- the reaction Zr(MeCp)2* → Zr(MeCp)* + (MeCp)* on Al-terminated D023-ZrAl3(110): r²SCAN+rVV10//rev-vdW-DF2 (remark: this method puts whole depositions too far uphill) reaction energy E_rxn, non-interacting separate adsorbates -0.39 eV
- Cl-terminated Ge(111) (one Cl per surface Ge atom), recoil ejection of GeCl from the surface, GeCl group with 3 Ge–Ge bonds to the solid and its Ge at 2.16 Å below the outermost atom, launched as a whole along the outward normal, 1.25 nm² surface cell, T = 0 K: HSE06 on r²SCAN geometries (remark: the same calculation in r2SCAN missed its lab check on differences between elements' cohesive energies) energy to remove a neutral GeCl fragment to infinity without any relaxation 4.82 eV
- Al(CH₃)Cl₂* dissociation into AlCl₂* and CH₃* on Rh(100): harmonic transition-state theory on RPBE//rev-vdW-DF2 (remark: the saddle is mainly another motion than the bond's breaking) log10(kf/s⁻¹) at 200 °C 11.0, log10(kf/s⁻¹) at 300 °C 11.2, log10(kf/s⁻¹) at 400 °C 11.3, lg(k_rev/s⁻¹) at 300 °C, site-normalised, unit coverages 9.2, log10 of the reactive sticking probability at 300 °C 0.0
- encounter complex in the gas-phase protolytic reaction of Ru(OH)2F3 with H2O yielding Ru(OH)3F2 and HF, doublet spin state: ωB97M-V//ωB97X-D3(BJ) (remark: not checked against measurements) enthalpy minus the summed enthalpies of the isolated reactants, all at 298 K -50.6 kJ/mol
- MoO2Br2 adsorbate on a tetragonal MoSi2(112) slab with Si termination and a pre-existing I adlayer of 5.6 atoms nm⁻², in-plane cell area 1.24 nm²: rev-vdW-DF2 (remark: the surface itself rearranges; the layer rearranges into a higher form than its reference, and a lower one may exist; the search may have missed a lower arrangement of the layer) nearest surface Si distance from adsorbate Mo 2.50 angstrom, shortest bond from adsorbate Mo to surface Mo 2.96 angstrom, nearest surface Si distance from adsorbate Br 2.49 angstrom, nearest surface Si distance from adsorbate O 1.72 angstrom, nearest surface Mo distance from adsorbate O 2.17 angstrom, longest Mo–Br bond in the adsorbed species 2.79 angstrom
- the reaction AlCpI* → Al(Cp)* + I* on Al-terminated Ni2Al3(10-11): RPBE//rev-vdW-DF2 activation energy from the adsorbed reactant 0.07 eV
- non-crystalline Ga-Zn oxide of metal composition Ga:Zn = 5:1, Zn atom (bonded to 4 O; 3.95 Å from the defect) at interstitial H (charge -1; as a hydroxyl; nearest metals Ga at 2.5 Å, Ga at 2.5 Å, Ga at 2.5 Å, Zn at 2.6 Å and Ga at 3.2 Å): r2SCAN (remark: such values missed their lab check; a learned potential made the glass; metals trap two of the electrons) electric quadrupole interaction constant C_Q(⁶⁷Zn) -17.1 MHz, electric-field-gradient (EFG) asymmetry η 0.85
- interstitial H near the interface of SiO2 on relaxed Si0.25Ge0.75(001), 0.6 Å from interface 2 inside Si0.25Ge0.75, charge-dependent bonding: 2 Si at +1, 1 Si at -1: HSE06 (remark: one site in one model; its rebonding leaves an atom further out short of a bond) net spin moment of the cell at charge 0 1 Bohr magnetons, shortest bond length of the H atom, to Si, charge state 0 1.500 angstrom, atomic charge of H in the intrinsic atomic orbital basis, charge state 0 -0.14 e, largest Hirshfeld atomic magnetic moment, on Ge, in charge state 0 0.47 Bohr magnetons